DFT results

isolated Sc⁰–Au⁰ atom pair, lowest electronic state found, relative to the separate atoms; scalar-relativistic Hartree-Fock (remark: not checked against measurements); E_int at R = 1.3 Å 43.70 eV; E_int at R = 1.4 Å 29.16 eV; E_int at R = 1.5 Å 19.61 eV; E_int at R = 1.6 Å 13.17 eV; E_int at R = 1.8 Å 5.550 eV; E_int at R = 2 Å 1.803 eV
isolated K⁰–Hf⁰ atom pair, lowest electronic state found, relative to the separate atoms; scalar-relativistic LDA (remark: not checked against measurements; lacks spin-orbit coupling, which matters here); E_int at R = 2.8 Å -0.404 eV; E_int at R = 3 Å -0.576 eV
an isolated pair of neutral Se and Rb atoms, lowest electronic state found, relative to the separate atoms; scalar-relativistic CCSD(T) (remark: not checked against measurements); E_int at R = 0.35 Å 5467.6 eV; E_int at R = 0.4 Å 3804.3 eV; E_int at R = 0.45 Å 2717.0 eV; E_int at R = 0.5 Å 2011.4 eV; E_int at R = 0.6 Å 1118.8 eV; E_int at R = 0.7 Å 632.4 eV
isolated Zn⁰–Ir⁰ atom pair, lowest electronic state found, relative to the separate atoms; scalar-relativistic ωB97M-V (remark: not checked against measurements; lacks spin-orbit coupling, which matters here); E_int at R = 1.6 Å 10.48 eV; E_int at R = 1.8 Å 3.172 eV; E_int at R = 2 Å 0.349 eV; E_int at R = 2.2 Å -0.499 eV